First-principles data

wolframite-type GaTaO4 (space group P2/c) / hybrid DFT (HSE06) / total magnetic moment per atom 0.0 μ_B/atom
Ag₂PdO₂ (space group Immm, No. 71) / HSE06+D3 / total magnetic moment per atom 0.0 μ_B/atom
Nb₂V₅Cd₇ (space group P4/mmm, No. 123) / DFT (r2SCAN) (remark: the magnetic order is undecided) / total magnetic moment per atom 0.0 μ_B/atom
diniobium nitride (space group Pbcn, No. 60) / DFT (r2SCAN) / total magnetic moment per atom 0.0 μ_B/atom
K2Zn3Sn2Sb6 (space group I-4) / DFT (r2SCAN) / total magnetic moment per atom 0.0 μ_B/atom
Fe₃Ge₄Sb₃ (space group Im3̄m, No. 229) / DFT (r2SCAN) / total magnetic moment per atom 0.0 μ_B/atom
ZnSn₂Br₆ (space group Cm, No. 8) / DFT (r2SCAN) / total magnetic moment per atom 0.0 μ_B/atom
NaSnS₂ (space group R3̄m, No. 166) / r²SCAN+rVV10 / total magnetic moment per atom 0.0 μ_B/atom
K2Cd17 (space group R-3m) / DFT-PBEsol / total magnetic moment per atom 0.0 μ_B/atom
CaCdTi2O6 (space group P21/m) / r²SCANh / total magnetic moment per atom 0.0 μ_B/atom
Y₆Al₂BC (space group Fm3̄m, No. 225) / DFT (r2SCAN) / total magnetic moment per atom 0.0 μ_B/atom
LiV₂O₅ (space group Cmc2₁, No. 36) / r²SCAN+U / total magnetic moment per atom 0.0 μ_B/atom
Zn3TeS2 (space group Cmc21) / r²SCAN+rVV10 / total magnetic moment per atom 0.0 μ_B/atom
Li₂NiGe₃O₈ (space group P4₃32, No. 212) / r²SCAN+U (remark: the magnetic order is undecided) / total magnetic moment per atom 0.1 μ_B/atom
Sc₄Hf₂TaWOs₈ (space group P4/mmm, No. 123) / DFT (r2SCAN) / total magnetic moment per atom 0.0 μ_B/atom
CaLaO₂ (space group Fd3̄m, No. 227) / DFT (r2SCAN) / total magnetic moment per atom 0.0 μ_B/atom